Calculated properties

Within LDA, orthorhombic CrMnO4 (space group Cmmm) (remark: doubtful: it includes the strain energy of another functional's geometry) is found to have a ΔE_f of -2.16 eV atom⁻¹. orthorhombic CoSnH3 (space group Cmcm) was studied in LDA (remark: doubtful: it includes the strain energy of another functional's geometry), where its ΔE_f equals 0.05 eV atom⁻¹. Within rev-vdW-DF2, rhombohedral ReMoS2Se2 (space group R3m) is found to have a ΔE_f of -0.54 eV atom⁻¹. Within PBEsol, tetragonal Ta2Co (space group I4/mcm) is found to have a ΔE_f of -0.27 eV atom⁻¹. NiPd3Ge4 (space group Pm) was studied in r2SCAN (remark: doubtful: it includes the strain energy of another functional's geometry), where its ΔE_f equals -0.37 eV atom⁻¹. Within PBE, PbAl2TiO6 (space group I-42m) is found to have a ΔE_f of -2.32 eV atom⁻¹. Within SevenNet-l3i5 (machine-learned potential), Sn3Ge3N8 (space group P-6) is found to have a ΔE_f of 0.12 eV atom⁻¹. orthorhombic SnGe7 (space group Amm2) was studied in PBE, where its ΔE_f equals 0.03 eV atom⁻¹. Within PET-OMat-S (machine-learned potential), orthorhombic IrCu (space group Cmmm) is found to have a ΔE_f of 0.18 eV atom⁻¹. Within LAK, trigonal Cd5HgSe6 (space group P3m1) (remark: doubtful: it includes the strain energy of another functional's geometry) is found to have a ΔE_f of -0.67 eV atom⁻¹. Within PBEsol, orthorhombic TiV2NbO8 (space group Immm) is found to have a ΔE_f of -2.68 eV atom⁻¹. TaReS2Te2 (space group P-6m2) was studied in PBE+D3(BJ), where its ΔE_f equals -0.53 eV atom⁻¹. tetragonal RhAl3 (space group P4/mmm) was studied in PET-OMat-S (machine-learned potential), where its ΔE_f equals -0.49 eV atom⁻¹. tetragonal Li2PdI6 (space group I4/mmm) was studied in PET-OMat-S (machine-learned potential), where its ΔE_f equals -0.53 eV atom⁻¹. Within PBEsol, trigonal MoSSe (space group P3m1) (remark: doubtful: it includes the strain energy of another functional's geometry) is found to have a ΔE_f of -0.83 eV atom⁻¹. Within PBE, zinc-blende SnC (space group F-43m) is found to have a ΔE_f of 0.75 eV atom⁻¹. Within PBEsol, a 2D sheet of ScSbS3 is found to have a ΔE_f of -1.07 eV atom⁻¹. trigonal Ge2Ga2Te5 (space group P-3m1) was studied in PET-OMat-S (machine-learned potential) (remark: doubtful: it includes the strain energy of another functional's geometry), where its ΔE_f equals -0.13 eV atom⁻¹. Within MS2, tetragonal Al5YN6 (space group P4/mmm) (remark: doubtful: it includes the strain energy of another functional's geometry) is found to have a ΔE_f of -1.16 eV atom⁻¹. Within PET-OMat-S (machine-learned potential), tetragonal PbSi6C7 (space group I-4m2) is found to have a ΔE_f of 0.07 eV atom⁻¹. Within PET-MAD-S 1.6 (machine-learned potential), rhombohedral Y5Al2N7 (space group R-3m) is found to have a ΔE_f of -1.65 eV atom⁻¹. Within MACE-MPA-0 (machine-learned potential), AuAgCd2 (space group Pmm2) is found to have a ΔE_f of -0.13 eV atom⁻¹. Within PBE, rhombohedral Pb2GeSn (space group R3m) is found to have a ΔE_f of 0.21 eV atom⁻¹. rhombohedral Hf3Si4C3Ge4 (space group R3m) was studied in SevenNet-0 (machine-learned potential) (remark: doubtful: it includes the strain energy of another functional's geometry), where its ΔE_f equals 0.14 eV atom⁻¹.